Calculated properties

Formula; Symmetry; System; Functional; Remark; Result
ZrMnPd6; P4/mmm; -; r²SCAN; the magnetic order is undecided; "highest magnetic moment on any atom 4.26 μB; saturation magnetization 0.43 T; absolute DOS spin polarization at EF 7 %; E(lowest non-FM order) − E(FM) -2 meV per magnetic atom"
Na15Pb4(110); I-43d, no. 220; -; r²SCAN; on the second side of (110), N next to Na, H to Na and Pb; "ΔE‡_diss(NH3*, r²SCAN) 1.04 eV; kinetic barrier to dissociative adsorption of NH3 gas with the r2SCAN meta-GGA 0.49 eV; ETS for NH3 dissociation in r2SCAN 0.492 eV"
Ba3CaZn2; P4mm; -; GGA-PBEsol; -; "shear modulus 12 GPa; elastic modulus (E) 29 GPa"
AgSbSe(100); C2/m, no. 12; -; r²SCAN+rVV10; -; surface energy σ 0.3 J/m^2
Ga5La3O14Sn; P321, no. 150; -; HSE06 with spin-orbit coupling where it matters, at 300 K; -; HSE06 electron DOS mass 0.41 m_0
cesium pentatitanate (Cs2Ti5O11); C2/m, no. 12; -; r²SCAN+U; -; theoretical minimum direct band gap 3.60 eV
Fe14GeMn; Cmmm, no. 65; -; r²SCAN; -; "Wulff shape elongation 1.014; flatness of the equilibrium crystal habit 1.05; largest {hkl} Wulff area fraction 20 %; area-weighted mean surface energy from the Wulff construction 2.28 J/m^2; formation energy ΔEf for a 5 nm crystallite 0.210 eV/atom; sphericity Ψ of the equilibrium particle shape 0.97"
IrOY3(132); Cmcm, no. 63; -; r²SCAN; -; surface energy σ 1.1 J/m^2
FGe9Pd18; P3, no. 143; non-spin-polarized; r²SCAN; -; "D_calc 10.21 g/cm^3; cohesive energy 4.45 eV/atom; DOS at the Fermi level 0.307 per eV per atom"
alpha-quartz silicon dioxide; P3221, no. 154; Cr dopant on a Si site; r²SCAN, against HSE06's band edges; -; "donor transition level below the conduction band minimum 5.67 eV; energy of the defect's acceptor level (E_VBM = 0) 5.07 eV; deepest defect energy level (above the VBM or below the CBM, whichever is closer) 2.71 eV; peak emission energy Eem of the defect 3.63 eV; classical capture barrier 2.29 eV"
AsIn3S2; Pmma, no. 51; -; r²SCANh; -; magnetic moment per atom 0.0 μB/atom
BiCl4Rb; P2/c, no. 13; -; HSE; -; theoretical energy band gap 4.7 eV